DFT results

an M-phase (P21/c) HfO$_{2}$ (001) film with 6 layers of metal ions and vacuum on both sides (2×1 cell, bare, 2 In_Hf + 1 V_O per 53 Å² cell, dopants in the second cation layer) was studied in PBEsol on r2SCAN+rVV10 geometries (remark: the same calculation in r2SCAN+rVV10 missed its lab check), where its segregation energy of In from the film's middle, negative if favorable equals -0.124 eV per In. Within one-shot HSE06 on r2SCAN+rVV10 orbitals and geometries, a free-standing (10-10) film of 6 cation layers cut from wurtzite (P63mc) AlN (3×2 cell, bare, doped with 1 In for Al per 92 Å² cell, dopants in the second cation layer) (remark: the same calculation in r2SCAN+rVV10 missed its lab check) is found to have a segregation energy of In from the film's middle, negative if favorable of -0.121 eV per In. Within PBEsol on r2SCAN+rVV10 geometries, an isolated TiO$_{2}$(101) slab of 6 cation layers cleaved from bulk anatase (I41/amd) (2×1 cell, bare, 2 In_Ti + 1 V_O per 39 Å² cell, dopants in the second cation layer) (remark: the same calculation in r2SCAN+rVV10 missed its lab check) is found to have a segregation energy of In from the film's middle, negative if favorable of -0.018 eV per In.